| crystal | case | method | remark | passivation reaction energy (negative if exothermic) exchanging atoms with α-rhombohedral B and Ge (Fermi level at mid-gap of Si0.5Ge0.5) [eV] |
|---|---|---|---|---|
| a Ge dangling bond (backed by two Si and one Ge) with B in place of the Ge near the interface of SiO2 on relaxed Si0.5Ge0.5(001) | 0.9 Å into the Si0.5Ge0.5 from interface 1 | HISS | one site in one model; not checked against measurements | 0.84 |